Calculated properties

FeSi-type RuSi (P213), temperature: 300 by a constant relaxation time in r2SCAN with spin-orbit coupling => S (undoped, T = 300 K) -112 μV K⁻¹
HfGeTe3 (Pnma), temperature: 300 by a constant relaxation time in r2SCAN with spin-orbit coupling => S (undoped, T = 300 K) -70 μV K⁻¹